Simulation summary

We ran optB88-vdW on the neutral Se vacancy (V_{Se}) (site 1 of 5) in Ta₂W₂S₃Se₅ (space group P3m1) (pure-element reservoirs, 48-atom supercell) (remark: doubtful: it includes the strain energy of another functional's geometry) and found that its E_f is 3.16 eV.

We ran DFT-LDA on neutral Ge on the Pb site (Ge_{Pb}) in Li₂PbGeS₃Se (space group Cm) (pure-element reservoirs, 32-atom supercell) (remark: doubtful: it includes the strain energy of another functional's geometry) and found that its E_f is 1.12 eV.

We ran r2SCAN+D3(BJ)-ATM on the neutral Sc vacancy (V_{Sc}) (site 1 of 3) in Sc₅GaN₆ (scandium gallium nitride) (space group Pmmm) (pure-element reservoirs, 48-atom supercell) and found that its E_f is 9.95 eV.

We ran PET-MAD-S 1.6+D3(BJ) (machine-learned potential) on a neutral Sc-on-In antisite (site 3 of 3) in Sc5In3N8 (space group Cmmm) (32-atom cell, from the pure elements) and found that its E_f is -4.70 eV.

We ran HSE06 hybrid DFT on a neutral Te interstitial (Teᵢ) in PbHgZn₂Te₄ (lead mercury zinc telluride) (space group Pmm2) (pure-element reservoirs, 32-atom supercell) (remark: doubtful: it includes the strain energy of another functional's geometry) and found that its E_f is 0.78 eV.

We ran MACE-MPA-0 (machine-learned potential) on the neutral O interstitial (Oᵢ) in InGa₂P₃ (indium gallium phosphide) (space group P2) (pure-element reservoirs, 24-atom supercell) and found that its E_f is -1.54 eV.

When the neutral Se vacancy (V_{Se}) (site 2 of 2) in Zn₈S₅Se₃ (space group Pmm2) (pure-element reservoirs, 32-atom supercell) is calculated with PBEsol+D3(BJ), the E_f is 3.44 eV.

When the neutral C vacancy (V_{C}) (next to 6 Hf) in Hf₅ZrC₃N₃ (space group Amm2) (pure-element reservoirs, 24-atom supercell) is calculated with PET-OMat-S (machine-learned potential), the E_f is 1.96 eV.